First-principles data

Q: What does rev-vdW-DF2 give for atomic P adsorbed on Ru(10-15)?
A: The shortest bond from adsorbate P to surface Ru is 2.37 Å.